{"compound": "non-crystalline In-Zn oxide of metal composition In:Zn = 2:1", "system": "In atom (bonded to 5 O; 3.58 Å from the defect) at an O vacancy holding one H (charge -1; as H on metal; the missing O was bonded to 3 In; nearest metals In at 1.5 Å, In at 2.1 Å, In at 2.4 Å, Zn at 2.4 Å and In at 3.6 Å)", "method": "LAK on r²SCAN geometries", "remark": "such values missed their lab check, which had only other elements; a learned potential made the glass; it may ionize in a larger cell; metals trap two of the electrons, and in HSE06 such forms are almost never as stable as charge +1; includes a lasting rearrangement of the glass", "indium-115 quadrupolar coupling C_Q [MHz]": 314}
{"compound": "clean Si(001)-2×1", "system": "reaction SbH3(g) → SbH2* + H* (dissociative adsorption) at neighbouring atoms of two dimers in one row (bare Si and bare Si), 2.36 nm² cell", "method": "transition-state theory on HSE06-D3(BJ)//r²SCAN+rVV10", "remark": "r2SCAN+rVV10 missed its lab check on barriers; a state with two lone dangling bonds may have a lower, spin-polarized form", "base-10 logarithm of the rate constant (s⁻¹) at 400 °C, with the adsorbed state as the initial state": 11.9, "base-10 logarithm of the rate constant (s⁻¹) at 600 °C, with the adsorbed state as the initial state": 12.0, "base-10 logarithm of the rate constant (s⁻¹) at 800 °C, with the adsorbed state as the initial state": 12.1, "base-10 logarithm of the rate constant (s⁻¹) at 1000 °C, with the adsorbed state as the initial state": 12.1}
{"compound": "wurtzite AlN with 4.17% Be and 4.17% Hf on the cation sublattice", "system": "stress-free, one quasi-random Al44Be2Hf2N48 cell, single domain", "method": "r²SCAN+rVV10", "piezoelectric tensor component e33 at fixed internal coordinates [C m⁻²]": -0.47, "ionic contribution to the piezoelectric coefficient e33 [C m⁻²]": 2.10, "clamped-ion elastic stiffness C33 [GPa]": 462}
{"compound": "gas-phase dissociative electron attachment e⁻ + Nb(vinyl)Cl4 → NbCl4⁻ + C2H3", "method": "r²SCAN-D4//ωB97X-D3(BJ)", "remark": "not checked against measurements", "thermochemical reaction threshold ΔE(0 K) [eV]": -0.43}
{"compound": "W", "space_group": "Im-3m", "system": "I migration by the interstitial mechanism, at the highest saddle for diffusion in three dimensions, I next to 8 W, host W displaced off the lattice sites", "method": "r2SCAN", "remark": "rough, from a coarse k-mesh", "V_rel [Å³]": 32.6}
{"compound": "gas-phase reaction Zn(OEt)2 + HF → ZnF(OEt) + EtOH", "method": "transition-state theory on CCSD(T)//PBE0-D3(BJ)", "remark": "not checked against measurements; the saddle lies below the separated products; the reactants first form a complex; the barrier from the reactants' complex may be much higher", "log10(k′/s⁻¹), with k′ the pseudo-first-order rate constant at 100 Pa co-reactant and 300 °C": 6.8, "log10(k′/s⁻¹), with k′ the pseudo-first-order rate constant at 100 Pa co-reactant and 400 °C": 6.1}
{"compound": "gallium nitride GaN", "system": "complex formed by Fe on the Ga site and a H interstitial, charge +1, C3v symmetry, local vibrational mode: the highest of 3, mainly a stretch of N-H", "method": "PBEsol at r²SCAN's lattice", "harmonic frequency ω [cm-1]": 3271}
{"compound": "single Sn atom on free-standing monolayer 1H-MoS2 with one S of the top layer substituted by O", "method": "r²SCAN+rVV10", "remark": "this method missed its lab check", "depth of the deepest binding site below the free-atom energy (positive if bound) [eV]": 1.37, "E_TS − E_free atom for penetration through the sheet [eV]": 4.57, "most favorable site energy measured from bulk tin [eV]": 2.02, "transition-state energy for passing through the sheet, relative to bulk Sn [eV]": 7.96, "energy of the most strongly bound site measured from the adatom state on the pristine sheet [eV]": -0.18, "ΔE_TS for passing through the sheet (ref. adatom on pristine sheet) [eV]": 5.75}
{"compound": "α-quartz SiO2", "system": "Tc on the Si site, in its lowest form at each charge", "method": "HSE06", "remark": "the supercell may bias an open shell's anisotropy; not checked against measurements", "slope of defect formation energy vs. (001) biaxial tensile strain, charge state +1, Fermi level at VBM [meV/%]": -6, "dE_f/dε for uniaxial stress ∥ [100] (ε > 0 in tension, q = +1, E_F = E_VBM, min. over orientations) [meV/%]": -10, "formation energy change per unit tensile strain under [100] uniaxial stress, highest value over orientations, q = +1, E_F at the valence band maximum [meV/%]": 11}
{"compound": "sapphire (Al2O3)", "system": "W on the Al site, in its lowest form at each charge", "method": "HSE06", "remark": "the supercell may bias an open shell's anisotropy; not checked against measurements", "slope of defect formation energy vs. (001) biaxial tensile strain, charge state +1, Fermi level at VBM [meV/%]": -137, "dE_f/dε for uniaxial stress ∥ [100] (ε > 0 in tension, q = +1, E_F = E_VBM, min. over orientations) [meV/%]": -60, "formation energy change per unit tensile strain under [100] uniaxial stress, highest value over orientations, q = +1, E_F at the valence band maximum [meV/%]": -41}
{"compound": "vitreous Al3O3N", "system": "one H2 molecule, at one cell's bottleneck, in a ring of 5 Al, 1 N and 4 O atoms, centred 1.59 Å from the nearest atom of the undisturbed glass, closest contact H to O 1.40 Å, at the transition state", "method": "r²SCAN+rVV10", "remark": "a learned potential made the glass; for the intact gas, which may also react with the glass", "guest harm. vib. freq. (highest, glass fixed) [cm-1]": 3020, "2nd highest guest harmonic frequency in the frozen-host approximation [cm-1]": 1420, "3rd largest harmonic wavenumber of the guest species with the host immobilized [cm-1]": 1170, "4th highest harmonic normal-mode frequency of the gas species with the glass network fixed [cm-1]": 1070, "5th highest harmonic normal-mode frequency of the gas species with the glass network fixed [cm-1]": 850}
{"compound": "amorphous In-Ga-Zn oxide (In:Ga:Zn = 3:1:2)", "system": "O atom (bonded to 1 In and 2 Ga; 3.87 Å from the defect) at interstitial H (charge +1; as a hydroxyl; nearest metals Zn at 2.2 Å, Ga at 2.5 Å, Ga at 2.8 Å, Zn at 2.8 Å and In at 3.0 Å)", "method": "LAK on r²SCAN geometries", "remark": "such values missed their lab check; a learned potential made the glass; the sign means little, as η is near 1", "¹⁷O NMR quadrupolar coupling parameter C_Q [MHz]": -4.42}
{"compound": "4H-SiC (P63mc) doped with tin to 3.0×10²¹ cm⁻³ (6.25% of the silicon sites)", "system": "periodic array of neutral dopants, site beside 4 C (hexagonal), at the undoped r2SCAN lattice, site symmetry 3m, no spin-orbit coupling", "method": "HSE06 on r²SCAN geometries", "remark": "not checked against measurements; another form is close in energy, and other methods may prefer it", "relative conduction band velocity at E_F assuming one electron per dopant (doped over undoped, with the dopant-array band-folding correction)": 0.96, "unfolded conduction band (CB) weight at the Fermi level for an electron density equal to the dopant density [%]": 95, "Sn contribution to the conduction band at the energy reached by filling it with one electron per dopant [%]": 3.5, "projected weight of the undoped conduction band on the atom to be replaced, at the level one electron per dopant would reach [%]": 4.5}
{"compound": "Ru", "space_group": "Fm-3m", "system": "Ni on Ru's site at the intrinsic stacking fault on (111)", "method": "r2SCAN", "remark": "this method missed its lab check", "Δγ per 1% of sites (dilute random solution estimate) [mJ/m²]": 17.0}
{"compound": "monoclinic HfO2", "space_group": "P21/c", "system": "C on the O site, charge -1, spin 1/2, on the O site with 4 Hf at a mean 2.20 Å, about C1 symmetry, nucleus: C with 4 Hf at 2.15 to 2.27 Å, part of the defect and with the most spin", "method": "HSE06", "remark": "this charge is never the stable one", "¹³C isotropic hyperfine parameter a_iso [MHz]": 22.6, "¹³C anisotropic hyperfine parameter b (A∥ = a + 2b) [MHz]": 58.5, "net unpaired spin inside the atomic Voronoi polyhedron [electrons]": 0.695, "s-orbital spin population in the atom's PAW sphere [electrons]": 0.015, "N_p↑ − N_p↓ in the atom's PAW sphere [electrons]": 0.338}
{"compound": "hydroxylated m-ZrO2(-111), bridging OH coverage 4.5 nm⁻²", "system": "reaction O-H* + HfCl4 → O-HfCl3* + HCl at a full inhibitor layer of acetylacetone (enol) (bound by Hacac + OH* → C5H7O2* + H2O; 3.0 per nm²), 1.33 nm² cell, gas at 10 Pa", "method": "transition-state theory on r²SCAN+rVV10", "remark": "not checked against measurements; from a constrained structure, not a true saddle; with estimated vibrations", "log10 of the site-normalized net reaction rate in s⁻¹ at 150 °C, with competing channels neglected": -1.4, "log10 of the site-normalized net reaction rate in s⁻¹ at 250 °C, with competing channels neglected": -1.2, "log10 of the site-normalized net reaction rate in s⁻¹ at 350 °C, with competing channels neglected": -1.1}